## Na₃HF₂ (Immm)
DFT-r2SCAN results
static permittivity: 5.6

## Ba3Ti2O7 (Fmm2), at 2.5 GPa
DFT-PBEsol results
static permittivity: 99.4

## zinc-blende ZnS, +6.75% shear, axes [110] and [001]
DFT-PBEsol results
static permittivity: 9.1
measured: unstrained ZnS (sphalerite, F-43m): static permittivity 8.3 (mineral)

## SrLaZnNbO₆ (P1)
DFT-PBEsol results
static permittivity: 55.3

## cadmium indium sulfide (P4̄2m)
DFT-PBEsol results
static permittivity: 10.0
measured: CdIn2S4 (Fd-3m): static permittivity 17

## Zn₂Sn₂S₃Se (Cm)
DFT-r2SCAN results
static permittivity: 13.5

## YLuSi₂O₇ (C2)
DFT-PBEsol results
static permittivity: 9.1

## GaAl4PAs4 (Imm2), at 6 GPa
DFT-r2SCAN results
static permittivity: 10.1